DFT results

| Crystal | Space group | System | Method | Result |
|---|---|---|---|---|
| Rh3Sb | I4/mmm | - | r2SCAN | net spin moment μS from a spin-orbit calculation 1.54 μB per formula unit |
| Nb3PdAg | I4mm | - | r2SCAN | partial DOS of Nb 4d states at EF per eV and Nb atom 0.69; partial DOS of Pd 4d states at EF per eV and Pd atom 0.19; partial DOS of Ag 4d states at EF per eV and Ag atom 0.060 |
| Mg3Pt2Cu | Cmmm | - | r2SCAN | interband part of Im ε(ω) at a photon energy of 0.5 eV 95; interband part of Im ε(ω) at a photon energy of 0.75 eV 67; interband part of Im ε(ω) at a photon energy of 1 eV 28; interband part of Im ε(ω) at a photon energy of 1.25 eV 17; interband part of Im ε(ω) at a photon energy of 1.5 eV 14; interband part of Im ε(ω) at a photon energy of 2 eV 11 |
| LiV2O4 | R-3m | - | r²SCAN+U | ħω_p 0.55 eV; rms Fermi velocity ⟨v_F²⟩^(1/2) 1.61 ×10⁵ m/s; resistivity–mean free path product (ρλ) 272 ×10⁻¹⁶ Ω m²; plasma frequency along the direction where it is lowest 0.53 eV; highest plasma frequency ωp in any direction 0.60 eV; ρλ along the most favorable axis 237 ×10⁻¹⁶ Ω m² |
| NaSn2Sb2 | R-3m | - | r²SCAN+rVV10 | average Bader charge of Na 0.83 e; average Bader charge of Sn 0.29 e; average Bader charge of Sb -0.70 e |
| SrSb2O4 | C2/m | recoil-free γ-ray resonance absorption by antimony-121 | r²SCAN+rVV10 | average isomer shift relative to InSb -2.34 mm/s |
| Y2NiZnC | P4/mmm | - | r2SCAN | ρλ figure of merit along the worst transport axis 14.7 ×10⁻¹⁶ Ω m² |
| Tl2AgRhF6 | Fm-3m | - | r2SCAN | energy separation ΔE to the next valence band 0.00 eV |
| Sr2ZnRhO6 | Fm-3m | - | HSE06 | theoretical direct band gap 0.96 eV |
| KBa2PaS5 | Immm | - | r²SCAN+rVV10 | electron effective mass mn* (density of states) 6.8 mₑ; effective density of states in the conduction band at room temperature 4.4e+20 cm⁻³; energy distance from the lowest conduction band to the next 0.01 eV; mh 1.4 mₑ; hole density-of-states effective mass 3.7 mₑ; effective valence band density of states (300 K) 1.8e+20 cm⁻³ |
| SrRuTaO6 | P312 | - | r²SCAN shifted to the HSE06 gap | direct absorption edge (α = 1 μm⁻¹) 2.97 eV; theoretical optical absorption onset relative to Eg 0.11 eV; direct absorption edge (α = 10 μm⁻¹) 3.18 eV; direct-transition absorption coefficient α(589 nm) 0.00 per μm; photovoltaic efficiency limit of a 0.5 μm film from direct optical transitions 4.5 % |
| CsSiB3O7 | Pna21 | - | r2SCAN | electron effective mass mn* (density of states) 0.53 mₑ; effective density of states in the conduction band at room temperature 9.7e+18 cm⁻³; energy distance from the lowest conduction band to the next 1.25 eV; mh 6.2 mₑ; hole density-of-states effective mass 4.9 mₑ; effective valence band density of states (300 K) 2.7e+20 cm⁻³ |